DFT results

At the PBEsol on rescaled r2SCAN geometries level, interstitial N in palladium silicide (Pd₂Si) (P6̄2m) (most stable site, N next to 2 Si, N taken from N2 gas) (remark: not checked against measurements) shows a dissolution energy neglecting zero-point vibrations of 1.97 eV and a dissolution energy with r2SCAN zero-point correction of 1.96 eV.

According to DD-PBE0 on r2SCAN geometries, an extra Cu atom in hydrogenated amorphous silicon carbide (SiC:H) with 42% H (charge 0, mean over cells' lowest sites) (remark: not checked against measurements; the glass is a bond-switching model) has a solution energy relative to a free copper atom of -1.18 eV.

According to PBE0-D3(BJ) on r2SCAN+rVV10 geometries, one H2 molecule in densified amorphous SiO2 (at one cell's lowest site, centred 2.64 Å from the nearest atom of the undisturbed glass, closest contact H to O 2.47 Å) (remark: not checked against measurements; the glass is a bond-switching model) has a solution energy E_sol (gas-phase reference, negative = bound) of -0.06 eV.

According to r²SCAN, substitutional Ni on the Ta site in tantalum hemicarbide (Ta₂C) (P3̄m1) (rich limits set by the pure elements or spontaneous vacancies, ignoring other compounds) (remark: not checked against measurements) has a Ni impurity formation energy in the Ta-rich limit, referenced to bulk Ni of 2.96 eV and a Ni impurity formation energy in the C-rich limit, referenced to bulk Ni of 1.86 eV.